PBEsol on r2SCAN+rVV10 geometries predicts that anatase TiO2 (101) (bulk I41/amd, free-standing slab, 6 cation layers) (dopants in the second cation layer: 1 Mg for Ti and 1 O vacancy in a bare 2×1 cell of 39 Å²) (remark: not checked against measurements) has a solution energy (taking up rock-salt MgO and giving off rutile TiO2) of 1.324 eV per Mg and a change on doping in the vacuum-level step (face near the dopants minus far face) of -0.33 eV.
r2SCAN+rVV10//rev-vdW-DF2 gives conversion of the ring species cyclo[CH(O)CHCHCHCHCH]* to cyclo[CCHCH(O)CHCHCH]* with release of H* onto W(110) (remark: not checked against measurements) a reaction energy (each species adsorbed separately) of -0.65 eV.
PBE0-D3(BJ)/SMD//B3LYP-D4 predicts that aqueous-phase scission of the aluminum–nitrogen bond in AlCl2(H2O)-NHAl(OH)2(H2O) (a molecular model for AlN) by the OH⁻ ion (hydrolysis reaction, 3 additional explicit waters, etchant concentration 1 mol/L) (remark: this method missed its lab check; includes the metal's uptake of water; the metal may hold too few waters; forms with a further bridge, which can be much lower, were left out) has a Gibbs energy of the reactant complex relative to the separated reactants (25 °C) of -52.7 kJ/mol, a Gibbs energy of the transition state relative to the separated reactants (Al-N breaks, 25 °C) of -15.0 kJ/mol and a Gibbs energy of the product complex relative to the separated reactants (25 °C) of -91.7 kJ/mol.
r2SCAN ΔSCF on r2SCAN+rVV10 geometries predicts that a C atom (in C12H21O2Ti; bonded to 3 C and Ti; one of 5 alike) of the adsorbed product of the step O-H* + Ti(C5Me5)(OMe)3 → O-Ti(C5Me5)(OMe)2* + MeOH on hydroxylated anatase TiO2(001) surface (4.7 terminal OH/nm²) (adsorbed at a surface density of 0.78 × 10¹⁴ per cm²) (remark: its lab check passed, but had no case like this; the real surface's full reconstruction is left out; the product may have lower forms) has a core-level C 1s binding energy (from the vacuum level of the adsorbate-free surface, calibrated to one measured line) of 289.78 eV.
PBEsol on HSE06 geometries predicts that Cl on O's site next to interstitial H in monoclinic ZrO2 [P21/c] (charge -1, spin 1/2, on the O site with 3 Zr at a mean 2.09 Å, about C1 symmetry, nucleus: Zr with 6 O at 2.12 to 2.30 Å and 1 Cl at 2.47 Å, with the most spin) (remark: hardly checked against measurements for such a metal; the orbital term is left out, and may be large; the isotropic part lacks core polarization) has an axial ⁹¹Zr hyperfine coupling b (A∥ = a + 2b) of 9.07 MHz.
PBEsol on r2SCAN geometries predicts that Ta incorporated on the Ti sublattice (TaTi) in hexagonal Ti2AlN [#194] (remark: not checked against measurements) has a solution energy (against bulk Ta and bulk Ti) of 0.90 eV.
transition-state theory with Eckart tunneling on PBE0-D3(BJ)//ωB97X-D3(BJ) predicts that the vapor-phase conversion of SiHCl3 and SiF4 into SiHCl2F and SiClF3 by exchange of ligands (remark: not checked against measurements) has a log10 of the rate constant in cm³ molecule⁻¹ s⁻¹ (100 °C, high-pressure limit) of -36.9, a log10 of the rate constant in cm³ molecule⁻¹ s⁻¹ (200 °C, high-pressure limit) of -32.1, a log10 of the rate constant in cm³ molecule⁻¹ s⁻¹ (300 °C, high-pressure limit) of -29.0 and a log10 of the rate constant in cm³ molecule⁻¹ s⁻¹ (400 °C, high-pressure limit) of -26.7.
ωB97X-D3(BJ) gives the InCl3···(CH3)3CNH2 reactant complex on the gas-phase protonolysis pathway to In((CH3)3CNH)Cl2 + HCl (singlet spin state) an entropy at 298 K and 1 bar relative to the separated reactants of -160.5 J/(mol K) and a total Hirshfeld charge on the first reactant's atoms of -0.32 e.
r2SCAN+rVV10 on rescaled rev-vdW-DF2 geometries predicts that F at a subsurface interstitial site of the Ni/Si-terminated NiSi(010) surface (axes b < a < c, weakest-bound F of an adlayer of 10.4 atoms/nm² (6 per cell) moved below the surface to its most stable site 2.15 to 4.3 Å deep, other F atoms left on the surface) (remark: the same calculation in rev-vdW-DF2 missed its lab check on pure metals; a whole plane shifted sideways, so it may depend on the slab's size; metastable, as a structure with a displaced host atom lies lower; reference state: metastable, as a structure with a displaced host atom lies lower) has an energy relative to F on the surface of 3.92 eV.
ωB97X-D3(BJ) gives the reactant complex of the gas-phase ligand exchange Co(tmeda)Cl2 + Al(CH3)3 → Co(tmeda)(CH3)Cl + Al(CH3)2Cl (quartet; tmeda: tetramethylethylenediamine) a Co-Cl distance (bond that the reaction breaks) of 2.27 Å, a Co-Cl Mayer bond order (bond that the reaction breaks) of 0.67, a Al-C distance (bond that the reaction breaks) of 1.99 Å, a Al-C Mayer bond order (bond that the reaction breaks) of 0.97, a Co-C distance (bond that the reaction forms) of 3.44 Å and a Co-C Mayer bond order (bond that the reaction forms) of 0.04.
HSE06-D3//r2SCAN+rVV10 gives adsorbed SiH2Cl2 on bare amorphous Al2O3 (coverage 0.90 per nm², reacted: split into SiH2Cl (on O) and Cl (on Al), 1 Si-Cl bond opened) (remark: not checked against measurements; one small patch, and a learned potential made the glass; other products may be lower) a reactive adsorption energy from the gas (negative if exothermic) of -2.64 eV.
PBEsol on r2SCAN geometries predicts that migration of the Be interstitial in orthorhombic titanium monosilicide (TiSi) [#62] (b < c < a) (remark: not checked against measurements) has a migration barrier (along [010]) of 2.22 eV, a migration barrier (in all three dimensions) of 2.65 eV and a solution energy at the highest saddle (against bulk Be) of 4.13 eV.
PBEsol ΔSCF on r2SCAN+rVV10 geometries predicts that a C atom (in C8H17N2Ni; bonded to H, N and 2 C; C-N 1.47 Å, C-C 1.52 to 1.53 Å) of the adsorbed product of the step O-H* + Ni(iPr-amd)2 → O-Ni(iPr-amd)* + HiPr-amd (iPr-amd = N,N'-diisopropylacetamidinato) on α-cristobalite SiO2(101) slab with single (Q3) silanols at a coverage of 4.9 nm⁻² (adsorbed at a surface density of 0.61 × 10¹⁴ per cm²) (remark: not checked against measurements; the product may have lower forms) has a core-level C 1s binding-energy shift (relative to C bonded to 4 H in gaseous CH4) of 0.57 eV.
LAK on r2SCAN geometries gives an O atom (bonded to 2 In and 1 Ga; 2.73 Å from the defect) at an O vacancy with one H 2.7 Å away (charge -1; as H on metal; the missing O was bonded to 4 In; the metals nearest to the vacant site are In at 1.9 Å, In at 2.3 Å, In at 2.6 Å, In at 2.7 Å and In at 2.8 Å) in amorphous InGaZnO_x (In/Ga/Zn molar ratio 3/1/1) (remark: such values missed their lab check; a learned potential made the glass; it may ionize in a larger cell; metals trap two of the electrons, and in HSE06 such forms are almost never as stable as charge +1) a quadrupole coupling C_Q of ¹⁷O of 5.05 MHz.
HSE06 predicts that a Ge–vacancy defect pair (GeGa–VGa) in hexagonal gallium(III) nitride (total magnetic moment 3 μB for q = +1 and 2 μB for q = 0) (remark: the spin is unsure; other motions may carry the capture; the carrier moves to other atoms on the way, and a lower barrier may exist; such barriers missed their lab check, and real ones can be far lower) has a Marcus capture barrier (electron capture at charge +1) of 1.39 eV.
G0W0@ωB97X-D3(BJ)//ωB97X-D3(BJ) gives gaseous SbCl3(NHMe2) (name: trichloro(dimethylamine)antimony) (remark: not checked against measurements) a binding energy of occupied level 8 (counted from the highest, with levels of like energy grouped) of 14.2 eV, a binding energy of occupied level 9 (counted from the highest, with levels of like energy grouped) of 14.9 eV, a binding energy of occupied level 10 (counted from the highest, with levels of like energy grouped) of 16.2 eV, a binding energy of occupied level 11 (counted from the highest, with levels of like energy grouped) of 16.5 eV, a binding energy of occupied level 12 (counted from the highest, with levels of like energy grouped) of 17.8 eV and a binding energy of occupied level 13 (counted from the highest, with levels of like energy grouped) of 18.0 eV.
HSE06 gives Na on Ga's site in beta-Ga2O3 [C2/m] (on the Ga site with 6 O neighbours at a mean 2.00 Å, net spin 1 μB at charge +1 and 0 μB at charge 0) (remark: such values missed their lab check) an emission width at 0 K (electron capture at charge +1) of 0.56 eV.
rev-vdW-DF2 gives (Te_S–V_S) pair, both in one S plane, in free-standing trigonal-prismatic (2H) monolayer MoS2 (remark: a lower bound, as the guest's own compounds aren't counted; not checked against measurements) a formation energy when neutral (Mo-rich, with Te from solid Te) of 1.24 eV and a formation energy when neutral (S-rich, with Te from solid Te) of 3.91 eV.
HISS predicts that an O vacancy with added NH near the interface of amorphous Al2O3 on amorphous SiO2 (1.2 Å into the amorphous Al2O3 from interface 1) (remark: one site in one model; the passivant doesn't stay bonded at the defect; not checked against measurements) has a binding energy (positive if bound) relative to a free NH radical (charge +1 before and after) of 4.58 eV.
RPBE+D4 gives Cl at the coincidence interface of Cu(111) with two sheets of 2H-MoS2 (A = 1.04 nm² per solute, coincidence lattice of 19:12 surface meshes, azimuthal rotation 6.6°, MoS2 strained by -0.2% and -0.2%) (remark: not checked against measurements; an idealized interface, with no sites tried inside the MoS2) a segregation energy from a substitutional site in bulk Cu (negative if bound) (most stable site) of -1.44 eV.
RPBE//rev-vdW-DF2 predicts that AlH(CH3)2Cl* → Al(CH3)2Cl* + H* on Al/Cu-terminated θ-CuAl2(101) (remark: this method puts whole depositions too far uphill; a bond is so stretched that an adsorbate may be little more than its pieces) has a reaction energy (each species adsorbed separately) of -0.21 eV.
r2SCAN+rVV10 gives gallium-doped Hf0.25Zr0.75O2 in the polar Pca2_1 phase, Ga on 6.25% of cation sites with compensating V_O on 1.56% of O sites (0 GPa, Zr23Hf7Ga2O63 quasirandom supercell, single configuration) (remark: not checked against measurements) a lattice constant a of 5.252 Å, a lattice constant b of 5.040 Å and a lattice constant c of 5.070 Å.
r²SCAN predicts that bcc Mo symmetric tilt Σ9 (114)/[1-10] GB with La solute (segregation site: most compressed Mo, boundary area per solute atom = 0.84 nm²) (remark: this method missed its lab check) has a segregation energy from a substitutional site in bulk Mo (negative if bound) of -0.28 eV.
PBE0-D3(BJ)/SMD//B3LYP-D4 predicts that Si–N bond scission in aqueous SiF3-N(CH3)2, a molecular model of SiCN, by H2O with the aid of H3PO4 (associative pathway, 3 additional explicit waters, etchant concentration 1 mol/L) (remark: this method missed its lab check; rough, as its top isn't a saddle; ωB97M-V's Si-N barriers are far below those from measured etch rates) has a Gibbs energy barrier at 25 °C (largest rise from the reactants or any minimum reached first) of 58.8 kJ/mol and a log10 of the Eyring rate per bond in s⁻¹ (25 °C, 1 mol/L of etchant) of 2.5.
PBEsol predicts that Ta segregated at the Σ7 (321)[-111] symmetric tilt grain boundary in fcc Ir (one solute per 0.83 nm² of boundary area) (remark: only its sign in r2SCAN was checked against measurements) has a Rice-Wang change in the work of separation per solute atom (negative if embrittling) (solute at its most stable site on either fracture surface) of -0.14 eV.
r²SCAN gives a Si–Y defect pair (SiAl–YAl) in w-aluminium nitride (charge -1, atom: N with 1 Si at 1.80 Å, 2 Al at 1.84 to 1.85 Å and 1 Y at 2.25 Å, 1.8 Å from the defect) a Bader charge of N (ground state) of -2.28 e and a change in the Bader charge of N (from the perfect crystal) of 0.12 e.
DD-RSH-CAM predicts that C incorporated on the F sublattice (CF) in alpha-calcium difluoride (remark: an unsure finite-size correction; the host's gap may be too wide) has a transition level above valence band (+5/+3) of 5.75 eV and a transition level below conduction band (+5/+3) of 7.59 eV.
PBEsol on HSE06 geometries predicts that an As–vacancy defect pair (AsGa–VGa) in zinc-blende gallium(III) arsenide (charge -2, spin 1/2, about Cs symmetry, nucleus: As with 2 Ga at 2.47 Å and 1 As at 2.50 Å, 4.36 Å from the atom with the most spin) has a quadrupole coupling eQVzz/h of ⁷⁵As of 146 MHz and a net spin on the atom (in its Voronoi cell) of 0.095 electrons.
HSE06 gives a Pd interstitial defect (Pd_i) in cubic ordered Mg0.125Zn0.875Se [#216] (ordered phase of the alloy) a distance from the Pd atom to its nearest neighbour, Zn (charge +1) of 2.65 Å and a distance from the Pd atom to its nearest neighbour, Zn (charge 0) of 2.50 Å.
harmonic transition-state theory on r2SCAN+rVV10//rev-vdW-DF2 gives the reaction IrCl(CO)3* → Ir(CO)3* + Cl* on Si-terminated IrSi(011) (axes b < a < c) precovered with 19.1 Ir per nm² (1.57 nm² cell) (remark: the same calculation in rev-vdW-DF2 missed its lab check on clean surfaces' barriers; may be too fast, as any rise to the separated fragments isn't counted) a log10 of the reaction probability per collision from the gas (300 °C) of 0.0.
ωB97M-V/C-PCM//B3LYP-D4 predicts that aqueous-phase scission of the hafnium–oxygen bond in Hf(OH)3-OHf(OH)3 (a molecular model for HfO2) by H3PO4 (no added explicit waters, c(etchant) = 1 mol dm⁻³, path starting with coordination of the new group to the metal) (remark: this method missed its lab check; in ωB97M-V/SMD it lies below a neighboring minimum, so is no barrier from that side; includes the metal's uptake of water; the metal may hold too few waters; forms with a further bridge, which can be much lower, were left out) has a Gibbs energy of the first transition state relative to the separated reactants (Hf-O forms, 25 °C) of -12.2 kJ/mol, a Gibbs energy of the second transition state relative to the separated reactants (H transfer, 25 °C) of -23.9 kJ/mol and a Gibbs energy of the third transition state relative to the separated reactants (H transfer, 25 °C) of -44.8 kJ/mol.
B3LYP-D4/C-PCM predicts that the third transition state in the aqueous cleavage of the Si-O bond of Si(OH)2-O in the ring Si(OH)2O(SiH2O)2 (a cluster model of strained SiO2) by HF with HCl (3 further explicit waters, etchant at 1 mol/L, its parts already together, associative path; at this point: Si-O breaks and H transfer) has a Si-O distance (bond to the leaving group) of 1.899 Å and a magnitude of the imaginary frequency of 469 cm-1.